DFT results

* CH₇P₇O₄ in Pc, no. 7, +1% equibiaxial strain in (100): HSE06+D3 calculated band gap 1.91 eV
* K2S3 in Cmc21, +2.4% uniaxial strain along [100], other dimensions held: evGW0@r2SCAN calculated band gap 3.45 eV
* Zn₇Hf₆ in R3̄m, no. 166: DFT-HSE06 calculated band gap 0.00 eV
* Pb₄CdTe₅ in I4/mmm, no. 139: vdW-DF3-opt1 calculated band gap 0.22 eV
* ZnCd in Pm3̄m, no. 221: HSE12s calculated band gap 0.00 eV
* NbB₂ in R3̄m, no. 166, at the lattice parameters of MoB₂: PBEsol+DMFT calculated band gap 0.00 eV [measured: unstrained NbB2 (AlB2 type, P6/mmm): band gap = 0 eV (a metal, no gap)]
* Pb₃Pt₂ in P3̄m1, no. 164: r2SCAN+SOC calculated band gap 0.00 eV
* Al₂GaScO₆ in P3̄m1, no. 164, uniaxially strained by -3% along [0001]: GW (G₀W₀@PBE) calculated band gap 5.43 eV
* AuAg₂Sb₄ in C2/m, no. 12, +0.5% equibiaxial strain in (001): DFT-HSE06 calculated band gap 0.00 eV
* RhV₄Nb in F4̄3m, no. 216: HISS calculated band gap 0.00 eV
* NiBa₃O₄ in R3̄c, no. 167, +1% equibiaxial strain in (0001): DFT-PBEsol calculated band gap 0.54 eV
* CsGeSbI₆ in P3̄1m, no. 162: evGW0@r2SCAN calculated band gap 1.43 eV